Simulation summary

| crystal | space group | case | theory | remark | result |
|---|---|---|---|---|---|
| rutile GeO2 | P42/mnm | -4.5% uniaxial strain along [001] | rigid-ion Morse (force field) | - | strain-induced change in total energy 31.54 meV/atom; uniaxial stress (tension positive) -24.72 GPa |
| LaAlO3 (lanthanum aluminum oxide) | Imma | +3.38% shear strain between [100] and [010] | GGA-PBEsol | - | strain-induced change in total energy 4.436 meV/atom; shear stress σ_s 4.404 GPa |
| MgAl3 intermetallic | Cmmm | +3% biaxial strain in the (001) plane, other dimensions held | PBE+D4 | doubtful | strain-induced change in total energy 14.75 meV/atom |
| antiperovskite Ti3InN | - | +2.25% uniaxial strain along [110], other dimensions held | GGA-PBEsol | - | strain-induced change in total energy 3.937 meV/atom; uniaxial stress (tension positive) 4.258 GPa |
| wolframite-type ScTaO4 | P2/c | -1.5% uniaxial strain along [100], other dimensions held | GGA-PBE | - | strain-induced change in total energy 2.633 meV/atom; uniaxial stress (tension positive) -4.078 GPa |
| CoCuGe2 | Pmn21 | -1% biaxial strain in the (100) plane | SevenNet-0 (machine-learned potential) | - | strain-induced change in total energy 0.412 meV/atom; half-trace of the in-plane stress tensor (compression negative) -0.452 GPa |
| Ti5NbN6 (titanium niobium nitride) | P-3m1 | +2.25% uniaxial strain along [1-100], other dimensions held | GFN1-xTB (tight binding) | - | strain-induced change in total energy 6.025 meV/atom; uniaxial stress (tension positive) 8.368 GPa |
| Cd5HgSe3Te3 | Cm | +0.5% uniaxial strain along [100] | r²SCAN | - | strain-induced change in total energy 0.092 meV/atom; uniaxial stress (tension positive) 0.202 GPa |
| ZrV4N5 (zirconium vanadium nitride) | Immm | +1.2% uniaxial strain along [100] | GGA-PBEsol | doubtful | strain-induced change in total energy 1.616 meV/atom |
| Mg2Co3Ni3C2 (magnesium cobalt nickel carbide) | P-4m2 | +1.5% biaxial strain in the (001) plane | MACE-MPA-0 (machine-learned potential) | - | strain-induced change in total energy 4.852 meV/atom; half-trace of the in-plane stress tensor (compression negative) 4.595 GPa |
| BiSbSe3 | - | nanosheet, -1.2% biaxial strain in its plane | r²SCAN | - | strain-induced change in total energy 2.745 meV/atom; avg. in-plane σ_2D (tension > 0) -1.203 N/m |
| Mn3Fe9Co4 intermetallic | Pmmm | -0.75% uniaxial strain along [001] | SevenNet-l3i5 (machine-learned potential) | - | strain-induced change in total energy 0.085 meV/atom; uniaxial stress (tension positive) -0.330 GPa |
| SiO2 | P3121 | +3.6% biaxial strain in the (0001) plane | rigid-ion Morse (force field) | - | strain-induced change in total energy 8.815 meV/atom; half-trace of the in-plane stress tensor (compression negative) 2.890 GPa |
| CaMgRb2F6 (calcium magnesium rubidium fluoride) | Fm-3m | +0.5% uniaxial strain along [001] | PET-OMat-S (machine-learned potential) | - | strain-induced change in total energy 0.106 meV/atom; uniaxial stress (tension positive) 0.434 GPa |
| monoclinic GaAlO3 | - | -3% biaxial strain in the (001) plane, other dimensions held | PET-OMat-S (machine-learned potential) | - | strain-induced change in total energy 25.48 meV/atom; half-trace of the in-plane stress tensor (compression negative) -13.92 GPa |
| Na2ZnSiO4 | Pc | -1.2% biaxial strain in the (001) plane | r²SCAN | - | strain-induced change in total energy 1.012 meV/atom; half-trace of the in-plane stress tensor (compression negative) -0.944 GPa |
| NaMgAs (sodium magnesium arsenide) | P4/nmm | +2.4% biaxial strain in the (001) plane, other dimensions held | PBE+D3(BJ) | - | strain-induced change in total energy 7.598 meV/atom; half-trace of the in-plane stress tensor (compression negative) 2.019 GPa |
| AuAg2Bi2 intermetallic | Cmce | +2.4% biaxial strain in the (100) plane, other dimensions held | GGA-PBEsol | - | strain-induced change in total energy 14.27 meV/atom; half-trace of the in-plane stress tensor (compression negative) 3.944 GPa |
| ordered Mo0.25W0.75S2 | Imm2 | -1% biaxial strain in the (010) plane | PET-MAD-S 1.6+D3(BJ) (machine-learned potential) | - | strain-induced change in total energy 3.561 meV/atom; half-trace of the in-plane stress tensor (compression negative) -3.188 GPa |
| Ga6AlSb7 (gallium aluminum antimonide) | Imm2 | +0.5% biaxial strain in the (001) plane | GGA-PBEsol | - | strain-induced change in total energy 0.316 meV/atom; half-trace of the in-plane stress tensor (compression negative) 0.410 GPa |
| ordered HgS0.5Se0.5 | Cm | +2.4% biaxial strain in the (001) plane | r²SCAN+rVV10 | - | strain-induced change in total energy 5.155 meV/atom; half-trace of the in-plane stress tensor (compression negative) 1.275 GPa |
| ordered Mg0.5Zn0.5O | Pm | -0.5% biaxial strain in the (001) plane | GGA-PBE | - | strain-induced change in total energy 0.596 meV/atom; half-trace of the in-plane stress tensor (compression negative) -1.714 GPa |
| Ga4Al2N3As3 | P3m1 | -3% biaxial strain in the (0001) plane, other dimensions held | PET-MAD-S 1.6 (machine-learned potential) | - | strain-induced change in total energy 21.91 meV/atom; half-trace of the in-plane stress tensor (compression negative) -7.650 GPa |
| GeSi3 | P-4m2 | -3% biaxial strain in the (001) plane | PET-OMat-S (machine-learned potential) | - | strain-induced change in total energy 18.99 meV/atom; half-trace of the in-plane stress tensor (compression negative) -4.928 GPa |
| ordered Mg0.25Cd0.25Zn0.5O | Amm2 | +1.5% shear strain between [001] and [010] | GGA-PBEsol | - | strain-induced change in total energy 0.153 meV/atom; shear stress σ_s 0.249 GPa |
| MnCo7 intermetallic | P4/mmm | -1.2% biaxial strain in the (001) plane | PET-OMat-S (machine-learned potential) | - | strain-induced change in total energy 2.169 meV/atom; half-trace of the in-plane stress tensor (compression negative) -2.641 GPa |
| MoSSe | P-6m2 | +1.8% shear strain between [1-100] and [11-20] | GFN1-xTB (tight binding) | - | strain-induced change in total energy 0.978 meV/atom; shear stress σ_s 0.918 GPa |
| Cs2PbCdCl6 | P4/mmm | +0.5% biaxial strain in the (001) plane | PET-MAD-S 1.6+D3(BJ) (machine-learned potential) | - | strain-induced change in total energy 0.320 meV/atom; half-trace of the in-plane stress tensor (compression negative) 0.311 GPa |
| NbMoRu2 intermetallic | P4/mmm | +1.5% biaxial strain in the (100) plane, other dimensions held | PET-OMAD-S (machine-learned potential) | - | strain-induced change in total energy 11.35 meV/atom; half-trace of the in-plane stress tensor (compression negative) 7.849 GPa |
| zinc-blende CdTe | - | -1.2% uniaxial strain along [111] | r²SCAN | - | strain-induced change in total energy 0.928 meV/atom; uniaxial stress (tension positive) -0.608 GPa |
| CdSiNSb | P3m1 | +0.75% uniaxial strain along [1-100] | MACE-MPA-0 (machine-learned potential) | - | strain-induced change in total energy 0.280 meV/atom; uniaxial stress (tension positive) 0.548 GPa |
| Hg5Se2Te3 | C2 | +1.5% biaxial strain in the (001) plane | Stillinger-Weber (force field) | - | strain-induced change in total energy 2.647 meV/atom; half-trace of the in-plane stress tensor (compression negative) 0.896 GPa |